Task: estimate the r²SCAN result for a 2D sheet of MoTe2.
Answer: EA 3.7 eV

Task: estimate the PET-OMAD-S+D3(BJ) (machine-learned potential) result for RbSrI3 in Pnma, orthorhombic (remark: doubtful: it relaxed to a cell whose proportions differ from the given one's by over 8%; without LO-TO splitting).
Answer: highest phonon wavenumber at q = 0 (without LO–TO splitting) 151 1/cm